Simulation summary

the first transition state in the aqueous cleavage of the B-N bond of B(NH2)(OH)-NHB(NH2)2 (a cluster model of boron nitride) by HF (3 further explicit waters, etchant at 1 mol/L, associative path; at this point: B-F forms) was studied in ωB97M-V/SMD//B3LYP-D4, where its Wiberg index of the scissile B–N bond to the leaving group equals 1.08, its net atomic charge of the boron centre from intrinsic atomic orbitals equals 0.85 e, its leaving N atom charge (IAO) equals -0.84 e and its Wiberg index of the developing B···F bond equals 0.15.